First-principles data

wurtzite gallium mononitride (P63mc), (Mn_{Ga} + As_{N}) complex, charge 0, spin 2, about C3v symmetry, nucleus: Mn with 3 N at 1.99 to 2.00 Å and 1 As at 2.31 Å, part of the defect and with the most spin by HSE (remark: not checked against measurements) => ⁵⁵Mn quadrupole coupling constant C_Q 125 MHz, η 0.00
zinc-blende GaAs (F-43m), Mn on Ga's site, charge 0, spin 2, about C3v symmetry, nucleus: Mn with 4 As at 2.50 to 2.52 Å, part of the defect and with the most spin by DD-PBE0 on HSE06 geometries (remark: not checked against measurements) => ⁵⁵Mn quadrupole coupling constant C_Q 24.0 MHz